gaseous Al(hfac)⁻, doublet, anion of: (hexafluoroacetylacetonato)aluminium
functional: ωB97X-D3(BJ)
Al-O distance (center to ligand): 1.844 Å
O-Al-O angle: 94 degrees

gaseous BHMe⁻, singlet, anion of: hydrido(methyl)boron
functional: ωB97X-D3(BJ)
zero-point energy: 1.163 eV
lowest harmonic wavenumber: 120 cm-1
highest harmonic wavenumber: 3067 cm-1

short-circuited Ir(111)/Hf0.5Zr0.5O2(111)/Ir(111) capacitor with the film in the ferroelectric Pca2_1 phase, single-domain ordered-alloy film of 8 cation layers, abrupt interfaces, fcc-Ir coherently strained to the film, cubic fluorite as the polarization reference
functional: LDA on r²SCAN+rVV10 geometries
remark: the same calculation in r2SCAN+rVV10 missed its lab check; includes any change in the interface's bonding
change in the electron barrier on polarization switching (pointing away from the electrode minus toward it): -0.12 eV

Si(111):H (1 H per topmost Si), ordered monolayer of the alkyne C10H18 (Si-H* + R-C≡CH → Si-CH=CHR*, R = octyl), 5.21 molecules/nm², 2 per cell
functional: rev-vdW-DF2
number of gauche bonds in the tails: 0 per cell
mean number of bonds to the surface: 1 per molecule
mean bond length from the molecule's C to the surface's Si: 1.89 Å

InGaZnO4 in the amorphous phase, O atom (neighbours Ga at 1.84 Å (which has 5 O), Zn at 2.05 Å (6 O), In at 2.09 Å (5 O)), defect-free, melt-quenched sample 2, broadened by 1 eV, energy scale aligned to the experimental peak of ZnO
functional: r²SCAN with a full core hole
remark: such values missed their lab check; a learned potential made the glass
onset of the O K-edge absorption (where the cross-section reaches 0.25 Mb): 531.59 eV
centroid of the O K-edge absorption (over 528 to 548 eV): 538.61 eV
peak energy of the O K-edge absorption (1st of 3 peaks): 534.6 eV
peak energy of the O K-edge absorption (2nd of 3 peaks): 539.3 eV
peak energy of the O K-edge absorption (3rd of 3 peaks): 542.7 eV

low-cristobalite SiO2 (101) facet carrying trimethylsilyloxy groups at 2.4/nm² and OH at 2.4/nm², surface Si atom (bonded to O and 2 C, and to O of the adsorbate; 1.4 Å below the adsorbate-free surface's top heavy atom) beside reacted acetylacetone (enol) (turned into C6H11O2 (with CH3 from the slab, on Si)), at a coverage of 0.61/nm²
functional: PBEsol ΔSCF on r²SCAN+rVV10 geometries
remark: its lab check passed, but had no case like this; one of several forms of this termination; other products may be lower
core-level Si 2p3/2 binding energy (from the vacuum level of the adsorbate-free surface, calibrated to one measured line): 106.24 eV
core-level Si 2p3/2 binding-energy shift (relative to the substrate's own line): -1.34 eV

V_Si near the interface of SiO2 on the polar faces of 4H-SiC, 6.4 Å deep in 4H-SiC from interface 2, SiO2 on the (000-1) C face, 4-fold C-coordinated site
functional: HSE06 hybrid DFT
remark: one site in one model; the defect moves or rebonds away from this site; this method missed its lab check
vertical level above valence band of 4H-SiC (charge +2 to +1): 1.65 eV
relaxation energy after the vertical transition (charge +2 to +1): 0.36 eV
vertical level above valence band of 4H-SiC (charge +1 to +2): 0.91 eV
relaxation energy after the vertical transition (charge +1 to +2): 0.38 eV
mass-weighted displacement ΔQ between the charge states (+2/+1): 0.7 amu^½ Å

Li2Pd3B [P4332], DFT-r2SCAN optimised crystal structure
functional: HSE06 hybrid DFT
mean Fermi velocity: 4.31 ×10⁵ m/s

dissociative electron capture by gaseous SiBr3 to give SiBr2⁻ and atomic bromine
functional: ωB97M-V//ωB97X-D3(BJ)
remark: not checked against measurements
thermochemical threshold energy at 0 K: 0.65 eV

the aqueous cleavage of the Ti-O bond of Ti(OH)3-OTi(OH)3 (a cluster model of TiO2) by Cl⁻, 3 further explicit waters, etchant at 1 mol/L, a path on which the metal first binds the new group
functional: PBE0-D3(BJ)/SMD//B3LYP-D4
remark: this method missed its lab check; the change with temperature is unreliable; the metal has fewer neighbors than in many solids, so may react far more easily than its film; the metal may hold too few waters; ωB97M-V's barriers on metals are below measured ones; forms with a further bridge, which can be much lower, were left out
log10 of the Eyring rate per bond in s⁻¹ (80 °C, 1 mol/L of etchant): 3.0

CuAl2 [I4/mcm], Ti-C pair (Ti on Al's site and interstitial C), θ phase structure, 96-site supercell, 1.94 Å apart, sharing 1 host neighbour, C beside 3 Al
functional: r2SCAN meta-GGA
shortest C-Al distance: 1.95 Å

amorphous indium gallium zinc oxide with an atomic ratio of In:Ga:Zn = 1:1:2, O atom (bonded to 1 In, 1 Ga and 2 Zn; to 1 In, 1 Ga and 1 Zn without the defect; 3.74 Å from the defect) at an O vacancy holding two H (charge 0; as two H on metals; the missing O was bonded to 2 In and 2 Zn; nearest metals Zn at 2.1 Å, Zn at 2.2 Å, In at 2.2 Å, In at 2.5 Å and Zn at 3.5 Å)
functional: HSE06 on r²SCAN geometries
remark: such values missed their lab check; a learned potential made the glass; the sign means little, as η is near 1
quadrupole coupling C_Q of ¹⁷O: 2.86 MHz

amorphous indium gallium zinc oxide with an atomic ratio of In:Ga:Zn = 1:3:6, O atom (bonded to 1 Ga and 3 Zn; 2.98 Å from the defect) at an O vacancy (charge 0; the missing O was bonded to 4 Zn; nearest metals Zn at 1.6 Å, Zn at 1.7 Å, Zn at 1.8 Å, Zn at 1.9 Å and Zn at 2.7 Å)
functional: r2SCAN meta-GGA
remark: such values missed their lab check; a learned potential made the glass
quadrupole coupling C_Q of ¹⁷O: 2.85 MHz
field-gradient asymmetry η: 0.67

gallium zinc oxide (amorphous, 5 Ga per 1 Zn), O atom (bonded to 2 Ga and 1 Zn; 2.84 Å from the defect) at an O vacancy holding two H (charge 0; as two H on metals; the missing O was bonded to 3 Ga; nearest metals Ga at 1.6 Å, Ga at 2.0 Å, Ga at 2.1 Å, Ga at 3.5 Å and Ga at 3.5 Å)
functional: r2SCAN meta-GGA
remark: not checked against measurements; a learned potential made the glass; with the core hole its sign may differ
initial-state O 1s binding-energy shift (relative to its element's mean in the defect-free film): -0.72 eV
initial-state O 1s binding-energy shift (relative to the same atom without the defect): -0.03 eV

polar o-Hf0.5Zr0.5O2 with 6.25% of the cations replaced by Gd and 1.56% of the O sites left vacant as compensation, coherent with the (001) plane of the polar phase at +3% biaxial strain, in its own most stable orientation, one SQS supercell (Hf15Zr15Gd2O63)
functional: HSE06 on r²SCAN+rVV10 geometries
remark: not checked against measurements; 4f levels left out
highest filled level relative to the polar Pca21 film's (aligned at the anions): -0.02 eV
lowest empty level relative to the polar Pca21 film's (aligned at the anions): 0.06 eV

initially bare Cu(100), after adsorbing 7.9 Cl per nm², reaction 1/2 Cl2(g) → Cl(surface), 1.01 nm² cell
functional: rev-vdW-DF2//r²SCAN+rVV10
remark: r2SCAN+rVV10 missed its lab check
mean reaction energy (from zero up to this coverage): -2.04 eV
mean reaction energy (from 3.9 per nm² up to this coverage): -1.98 eV